1. amorphous InGaZnO4 generated with a cooling rate of 270 K/ps, In atom (neighbours O at 2.06, 2.09 and 2.19 Å; nearest metal In at 3.02 Å; 2.47 Å from the defect) with the most spin in its sphere at an O vacancy holding one H (charge 0; as H on metal; the missing O was bonded to 2 In and 2 Zn; nearest metals Zn at 1.9 Å, In at 2.0 Å, In at 2.5 Å, Zn at 2.8 Å and In at 3.5 Å): HSE06 on r2SCAN geometries (remark: a learned potential made the glass; this form is never the stable one in HSE06) s-projected atomic spin population (PAW sphere) 0.166 electrons, p component of the local spin magnetization in the PAW sphere 0.101 electrons, on-site d spin population (PAW sphere) 0.007 electrons